{"formula": "Rb3TeF", "sg": "Pm-3m", "xc": "r2SCAN+rVV10", "ΔEf [eV per atom]": -1.9}
{"formula": "Ge2MoO6(201) surface", "sg": "Pbcn", "xc": "r2SCAN+U", "E_surf [J m⁻²]": 1.3}
{"formula": "MnPt4(001) surface", "sg": "C2/m", "xc": "DFT (r2SCAN)", "Ead (intact H2, r2SCAN) [eV]": -0.10}
{"formula": "W10S19", "sg": "Pmc21", "xc": "r2SCAN+rVV10", "total magnetic moment per atom [μ_B/atom]": 0.0}
{"formula": "SbTe2F6", "sg": "P-1", "case": "neutral missing tellurium atom (VTe)", "xc": "r2SCAN+rVV10", "change in total cell magnetization due to one vacancy [μ_B]": 0.00}
{"formula": "Lu11AgTa4O28", "sg": "C2", "xc": "r2SCANh", "V/N [A^3/atom]": 13}
{"formula": "CdSe2", "sg": "Pnnm", "xc": "r2SCANh", "V/N [A^3/atom]": 25}
{"formula": "Hf3Rh2Bi2", "sg": "I4/mmm", "xc": "DFT (r2SCAN)", "elastic shear modulus [GPa]": 16, "modulus of elasticity in tension [GPa]": 44}
{"formula": "Ti2Os", "sg": "P-3m1", "case": "(01-11) surface", "xc": "DFT (r2SCAN)", "E_surf [J m⁻²]": 2.4}
{"formula": "Be2B2PN5", "sg": "C2", "xc": "DFT (r2SCAN)", "V/N [A^3/atom]": 7}
{"formula": "La2Mg2Zn2HfWO12", "sg": "P2/c", "case": "(110) surface", "xc": "DFT (r2SCAN)", "E_surf [J m⁻²]": 1.1}
{"formula": "Sr2Ca3Si2N6", "sg": "C2/m", "xc": "DFT (r2SCAN)", "V/N [A^3/atom]": 15}
{"formula": "Ba2O(01-12) surface", "sg": "P-3m1", "xc": "r2SCAN+rVV10", "E_surf [J m⁻²]": 0.5}
{"formula": "Ca2Lu3GaSi2O12", "sg": "I41/acd", "xc": "DFT (r2SCAN)", "mass density [g/cm^3]": 6.26, "energy relative to the most stable decomposition products [meV/atom]": 12, "cohesive energy per atom [eV per atom]": 6.49}
{"formula": "KBaZrTaO6", "sg": "P4/nmm", "xc": "hybrid DFT (HSE06)", "computed band gap Eg [eV]": 4.2}
{"formula": "Th3ZrNi4", "sg": "Pmm2", "xc": "DFT (r2SCAN)", "elastic shear modulus [GPa]": 24, "modulus of elasticity in tension [GPa]": 66}
{"formula": "NiV11O18(02-1) surface", "sg": "P1", "xc": "DFT (r2SCAN)", "E_surf [J m⁻²]": 1.4}
{"formula": "Ti4N5H", "sg": "I4", "xc": "DFT (r2SCAN)", "K0 [GPa]": 245}
{"formula": "Hf2In2N", "sg": "P-3m1", "case": "helium in an interstitial position (He(i))", "xc": "DFT (r2SCAN)", "binding energy (BE) of one additional He atom [eV]": -1.73, "volume occupied by a single inserted He atom [Å3]": 7.1, "change in total magnetic moment of the cell on adding one He atom [μ_B]": 0.00}
{"formula": "K2Zn3Se4", "sg": "Ibam", "xc": "hybrid DFT (HSE06)", "ΔEf [eV per atom]": -1.0}
{"formula": "Hg3Sc2S6", "sg": "R-3", "xc": "r2SCAN+rVV10", "ΔEf [eV per atom]": -1.0}
{"formula": "AgBeGaO3", "sg": "R3m", "case": "(01-12) surface", "xc": "DFT (r2SCAN)", "E_surf [J m⁻²]": 1.1}
{"formula": "Fr2Mo2O7", "sg": "P-1", "xc": "DFT (r2SCAN)", "mass density [g/cm^3]": 4.91, "energy relative to the most stable decomposition products [meV/atom]": 16}
{"formula": "HfSb6SiTe12", "sg": "P3m1", "xc": "r2SCAN+rVV10", "ΔEf [eV per atom]": -0.2}